DFT results

We ran r2SCAN+rVV10 shifted to the HSE06 gap on Ge3Te2Se in Pmmn, No. 59 and found that its theoretical onset above band gap is 0.12 eV, its onset of direct absorption at 10 per μm is 0.93 eV, its direct absorption at 589 nm is 140 per μm and its efficiency of an ideal solar cell 0.5 μm thick by direct absorption is 15.0 %. We ran r2SCAN+U+rVV10 shifted to the HSE06 gap on RbPbMn2Cl8 in P-3 and found that its theoretical onset above band gap is 0.15 eV, its onset of direct absorption at 10 per μm is 0.87 eV, its direct absorption at 589 nm is 8.2 per μm and its efficiency of an ideal solar cell 0.5 μm thick by direct absorption is 18.2 %.